DFT results

Formula  Symmetry  System  Theory  Remark  Directionally averaged hole effective mass (harmonic mean) [mₑ]
CsIO3  R3m  -0.8% (0001) biaxial strain  DFT-r2SCAN  doubtful: two programs disagree under PBEsol  0.987
Cl6PtSr  R-3m  -  PBEsol+SOC  -  4.476